DFT results

We ran DFT-HSE06 on a (010)-oriented monoclinic LaAuS₂ surface (C2/m, no. 12) (t_film = 4.6 Å) and found that its ionization energy is 6.25 eV. When a (10-10) film of GaF3 (about 7 Å thick, with H for the outermost F) is calculated with DFT-PBEsol, the ionization energy is 8.24 eV. When a (100)-oriented tetragonal Ag₂CdSiTe₄ surface (I4̄2m, no. 121) (t_film = 9.4 Å) is calculated with MS-PBEl, the ionization energy is 5.22 eV. When a (100)-oriented monoclinic NaAgF₂ surface (C2/m, no. 12) (t_film = 10.9 Å) is calculated with DFT-r2SCAN, the ionization energy is 6.05 eV.